DFT results

Na3Cr3GeO8 (P2/m, monoclinic); PBEsol; shortest Cr–neighbor distance in the first coordination shell 1.987 Å; longest Cr–X distance (X = first-shell neighbor) 2.005 Å